Computed values

Task: estimate the r2SCAN+rVV10 result for a random alloy of Ge0.75Fe0.25Se2 (I-42d).
Answer: mixing enthalpy ΔH_mix 31.3 meV atom⁻¹, regular solution parameter Ω 0.500 eV per shared site, crystal density 4.86 g/cc and relative excess volume V^E/V_Vegard 0.0 %

Task: estimate the r2SCAN result for a (100) slab of CoTiAs (Pnma, No. 62) (Ti termination above Co).
Answer: work function Φ 3.10 eV

Task: estimate the r2SCAN+rVV10 result for a (10-110) slab of Sr₂N (R-3m, No. 166) (Sr termination above N).
Answer: displacement of surface strontium atoms away from the middle of the slab -0.11 angstrom

Q: What does PBE0 give for the F-F pair (F_O–F_O) in alpha-Al₂O₃?
A: The binding energy for (F_O–F_O)•• formed from F_O• + F_O• (positive = bound) is -0.40 eV, the binding energy for (F_O–F_O)× formed from F_O′ + F_O• (positive = bound) is 1.43 eV and the binding energy for (F_O–F_O)′′ formed from F_O′ + F_O′ (positive = bound) is 1.00 eV.

Task: estimate the r2SCAN+rVV10 result for the (110) surface of CaLaSb4 (Cmmm) (ending in CaSb2 over LaSb2 and, on the other side, ending in LaSb2 over CaSb2).
Answer: mean surface energy γ 0.58 J/m^2 and isotropic part of the mean tensile surface stress 0.9 N/m

Task: estimate the r2SCAN+rVV10 with HSE06 band edges result for a N dopant on a S site in BaS₃ (P-42₁m, No. 113) (4e (0.18, 0.68, 0.48)).
Answer: number of unpaired electrons (q = +1) 0.00, number of unpaired electrons (q = 0) 1 and number of unpaired electrons (q = -1) 0.00

Task: estimate the PBE0 result for the Mg-B pair (Mg_B–B_N) in hexagonal BN (remark: B_N–Mg_B(-3) has rearranged away from the named sites; B_N–Mg_B(-3) may not be converged).
Answer: transition level ε(−/3−) measured from the VBM 5.48 eV

Q: What does HSE06 give for the In-In pair (In_Ga–In_Ga) in zinc-blende GaAs (F-43m, No. 216) (remark: shallow levels aren't counted)?
A: The lowest-energy charge state throughout the bandgap is 0 e.